Calculated properties

Calculations on copper mercury fluoride (CuHgF5) (#2) with PBEsol yield an a of 3.792 Å, a b-axis lattice constant of 5.340 Å and a cell parameter along the c axis of 5.476 Å. With PET-OMAD-S (machine-learned potential), we obtain for Tl3AsSeS2 (#8) (remark: doubtful: the cell and its end members may not have kept one structure) a ΔE_mix vs. R3m Tl3AsSe3 and R3m Tl3AsS3 of -1.118 meV atom⁻¹. Calculations on the (001) δ-Cr surface (10.7 Å thick film) with r2SCAN yield a surface energy γ of 3.83 J/m². Measurements on Cr (Im-3m) find a mean surface energy of 2.3 J/m² (solid at melting point). Calculations on the (10-11) surface of FeNi6 intermetallic (#148) (4.1 Å thick film) with HSE06 yield an average DOS within approximately ±0.2 eV of the Fermi level of 0.251 states/eV per atom and a max. atomic spin moment m_s of 3.308 μB. Calculations on AgCu7 intermetallic (#123) with PET-OMat-S (machine-learned potential) (remark: without LO-TO splitting) yield a highest Γ-point phonon frequency of 241 cm-1. With PBEsol, we obtain for a (001)-oriented film of PtNi2 intermetallic (t ≈ 11 Å, outermost Ni atoms replaced with Cu) a vacuum work function of 5.31 eV. With HSE12, we obtain for Al substituting for Cu in Cu2SiTe4 (P-42m) (1 in 8) an average DOS within approximately ±0.4 eV of the Fermi level of 0.475 states/eV per atom. Calculations on a neutral Se-on-Te antisite (site 3 of 3) in Mo3WSe5Te3 (#6) (simulation box of 24 atoms) with HSE03 yield a calculated largest gap near E_F of 1.107 eV and a calculated E_LUMO − E_HOMO of 1.107 eV. With HSE06, we obtain for the (110) vacancy-ordered double perovskite PdRb2Br6 surface (#225) (14.6 Å thick film) an IP of 7.21 eV. Calculations on N on the O site (site 2 of 5) in yttrium tungsten oxide (Y3WO7) (#20) (1 out of 28) with r2SCAN yield an average DOS within approximately ±0.4 eV of the Fermi level of 0.238 states/eV per atom. With r2SCAN, we obtain for a neutral Al-on-Ru antisite (next to 4 Al, 9 Cu and 1 Ru) in Ru2Cu7Al3 (P3m1) (36-atom cell, from the pure elements) a formation enthalpy of -1.18 eV. With HSE06, we obtain for a neutral H interstitial in RuBaSbO6 (#149) (27-atom cell, chemical potentials of the pure elements) (remark: doubtful: it includes the strain energy of another functional's geometry) a formation enthalpy of -0.81 eV. With PBEsol, we obtain for the (100) surface of Sr5Se4Te (I4/m) (9.9 Å film) an IP of 4.42 eV. With r2SCAN, we obtain for the (100) surface of hafnium cobalt arsenide (HfCo4As2) (#136) (10.4 Å thick film) a magnetic moment of 0.95 μB per atom. Calculations on the (110) surface of Mg8Au3Sn2 (Cmmm) (7.6 Å film) with PBEsol yield a vacuum work function of 3.74 eV. Calculations on a neutral In vacancy (next to 2 N) in In4NAs3 (Amm2) (32-atom cell) with PBEsol yield an average DOS within approximately ±0.4 eV of the Fermi level of 0.355 states/eV per atom. With PET-OMat-S (machine-learned potential), we obtain for Zn7MgHg2Se2Te8 (#8) an average volume per atom of 30.1 Å^3/atom. Calculations on a neutral Rh vacancy (site 2 of 3) in lanthanum hafnium rhodium germanide (La2HfRh4Ge3) (#115) (simulation box of 30 atoms) with r2SCAN yield an average displacement of first-nearest-neighbor atoms away from the defect site of -0.089 Å and a max. displacement of host atoms of 0.109 Å. With r2SCAN+rVV10, we obtain for the (010) surface of TaNbNi2Al4 (Cm) (9.4 Å film) an average DOS within approximately ±0.2 eV of the Fermi level of 0.681 states/eV per atom. With r2SCAN+rVV10, we obtain for Ge on the Mo site in hexagonal MoTe2 (1 out of 8) an a of 3.616 Å, a cell parameter along the c axis of 14.01 Å, an average nearest-neighbor distance at the 6-coordinate dopant site of 2.821 Å and a relative variation of the volume per atom of 2.369 %. With r2SCAN+D3(BJ), we obtain for the (100) surface of magnesium zinc selenide (MgZnSe2) (#31) (8.2 Å thick film) a calculated smallest valence-to-conduction band gap at the same k-point of 2.898 eV. With PET-MAD-S 1.6 (machine-learned potential), we obtain for CsKAs3 (Fmmm) an average volume per atom of 36.2 Å^3/atom. Calculations on the (11-20) Sr2CN2F2 surface (#164) (4.0 Å thick film) with optB88-vdW yield a calculated smallest valence-to-conduction band gap at the same k-point of 3.005 eV. Calculations on the (010) surface of dysprosium tungsten boride (DyWB4) (#55) (11.6 Å thick film) with PBEsol yield a vacuum work function of 4.28 eV. With HLE17, we obtain for the (110) surface of iridium nickel boride (IrNi3B2) (#12) (10.1 Å thick film) a vacuum work function of 5.74 eV. Calculations on the (100) surface of zirconium tantalum germanide (Zr2TaGe2) (#127) (6.9 Å thick film) with r2SCAN+SOC yield an average DOS within approximately ±0.2 eV of the Fermi level of 0.902 states/eV per atom. Calculations on Si on the P site in CuAg2PSe4 (#82) (1 out of 5) with r2SCAN yield an a of 5.924 Å, a cell parameter along the c axis of 10.63 Å, an average nearest-neighbor distance at the 4-coordinate dopant site of 2.290 Å and a relative variation of the volume per atom of -0.011 %. With rev-vdW-DF2, we obtain for GeAsF5 (#1) an electron effective mass of 1.46 m0. Calculations on Br on the S site (site 2 of 5) in Hf4S5Se2Te (#8) (1 out of 20) with HSE06+D3(BJ) yield an average DOS within approximately ±0.4 eV of the Fermi level of 0.204 states/eV per atom. Calculations on BaIn3Bi2 intermetallic (#12) with PET-OMat-S (machine-learned potential) yield an average volume per atom of 34.1 Å^3/atom. Calculations on Hf4NbZn5 intermetallic (#123) with r2SCAN+SOC (remark: doubtful) yield an average DOS within approximately ±0.2 eV of the Fermi level of 0.415 states/eV per atom. Calculations on the (001) surface of HfPd8Al2 (Immm) (12.2 Å film) with HISS yield an average DOS within approximately ±0.2 eV of the Fermi level of 0.233 states/eV per atom.